Calculated properties

| compound | space group | case | experiment | functional | remark | result |
|---|---|---|---|---|---|---|
| Mo3ReS8 (molybdenum rhenium sulfide) | Pmm2, #25 | uniaxially strained by -1.5% along [100] | - | GFN1-xTB (tight binding) | doubtful: it relaxed to a cell whose proportions differ from the given one's by over 8% | density of states N(E) averaged over approximately E$_F$ ± 0.4 eV 0.235 states/eV per atom; strain-induced change in total energy 1.366 meV/atom; uniaxial stress (+ tensile, − compressive) -1.681 GPa |
| ordered SnSe$_{1.25}$Te$_{0.75}$ | P3m1 | on the lattice of W4Se5Te3 | - | PBE+D3(BJ) | - | density of states N(E) averaged over approximately E$_F$ ± 0.4 eV 0.614 states/eV per atom |
| Li2Si2O5 | Ccc2 | +1% biaxial strain in the (001) plane | - | GLLB-SC | - | electron effective mass m* 0.60 m0 |
| TiCoSi | Pnma | - | - | LDA | - | cell volume per atom 12.4 Å³/atom |
| Sr$_2$TiNbO$_6$ | P4/mmm | - | - | GGA-PBEsol | - | cell volume per atom 12.4 Å³/atom |
| Ag$_2$Cu$_3$Al$_3$ | C2/m | at 2 GPa | - | GGA-PBEsol | - | computed energy gap 0.00 eV |
| CsInCl$_2$ | Cmcm | on the lattice of CsNaCl2 | - | LDA | - | electron effective mass m* 0.70 m0 |
| TaMoCo$_4$Ni$_2$ | Amm2 | - | - | EAM (force field) | - | isotropic shear modulus μ (Hill approximation) 46.13 GPa; VRH-averaged elastic modulus E 125.2 GPa; Hill-averaged Poisson ratio 0.357; longitudinal sound speed in the polycrystalline material 4.386 km/s; transverse wave speed c$_T$ in a polycrystalline solid 2.070 km/s; Θ$_D$ (elastic) 301.7 K |
| t-HfO$_2$ | - | +1.5% biaxial strain in the (001) plane | HfO2 (phase not stated): band gap = 6.0 eV (gate oxide) | GW (G0W0@LDA) | - | computed energy gap 6.22 eV |
| CaLa$_2$S$_4$ | I$\bar{4}$2d | -1% biaxial strain in the (001) plane | - | GGA-PBEsol | - | electron effective mass m* 0.52 m0 |
| HFeSe$_2$ | Pnnm | +2.4% biaxial strain in the (001) plane | - | PW91 | - | density of states N(E) averaged over approximately E$_F$ ± 0.2 eV 0.548 states/eV per atom; spin polarization near the Fermi level -30.41 %; maximum local spin moment 1.044 μ_B |
| Au$_3$Bi$_2$PS$_6$ | P$\bar{3}$m1 | - | - | PBE+D3(BJ) | doubtful | density of states N(E) averaged over approximately E$_F$ ± 0.4 eV 0.253 states/eV per atom |
| Pb2Hg2SeTe3 | Cm | - | - | PET-OMAD-S (machine-learned potential) | without LO-TO splitting | maximum zone-center phonon frequency (no LO-TO splitting) 169 cm-1 |
| Mn$_2$NiO$_3$ | P$\bar{3}$m1 | -1.6% uniaxial strain along [0001] | - | rigid-ion Morse (force field) | - | cell volume per atom 10.2 Å³/atom |
| ordered Rb$_{0.5}$Na$_{1.5}$O | P$\bar{3}$m1 | on the lattice of RbAg3O2 | - | PBE0 | - | computed lowest direct band-gap energy E$_{dir}$ 1.949 eV |
| rock-salt InSe | Fm-3m | - | bulk modulus = 51.2 GPa (rock-salt, high-pressure phase, equation of state extrapolated to zero pressure, powder XRD) | GGA-PBE | - | compression modulus 50 GPa |
| C | Fd-3m | - | bulk modulus = 442 GPa (diamond) | Tersoff (force field) | - | compression modulus 446 GPa |
| SnZnO2 | - | sheet | - | HSE06@PBE | doubtful | electron affinity 5.00 eV |
| Li$_7$Pb$_2$ | Cmmm | - | - | GGA-PBE | - | density of states N(E) averaged over approximately E$_F$ ± 0.4 eV 0.204 states/eV per atom |
| L10 FePd | P4/mmm | - | - | EAM (force field) | without LO-TO splitting | maximum zone-center phonon frequency (no LO-TO splitting) 243 cm-1 |
| YIn$_2$AlO$_6$ | R3 | +0.8% uniaxial strain along [0001] | - | r²SCAN | - | electron effective mass m* 0.33 m0 |
| BaSrTi2O6 | P4/mmm | -1.5% uniaxial strain along [001] | - | rigid-ion Morse (force field) | - | strain-induced change in total energy 1.382 meV/atom; uniaxial stress (+ tensile, − compressive) -2.390 GPa |
| TiO$_2$ | I4$_1$/amd | on the lattice of HfO2 | unstrained TiO2 (anatase, I41/amd): refractive index = 2.5612 (at 589.3 nm); unstrained TiO2 (rutile, P42/mnm): electronic permittivity = 7.3 (square of refractive index) | GGA-PBE | - | lowest optical phonon frequency at Γ (imaginary shown as negative) -296.1 cm-1; orientationally averaged electronic relative permittivity ε$_r$,∞ 7.210; static refractive index n(0) averaged over directions 2.685 |
| HfTi3O8 | Cm | -3.6% biaxial strain in the (001) plane | - | GGA-PBEsol | - | mean biaxial stress (tension positive) -12.18 GPa |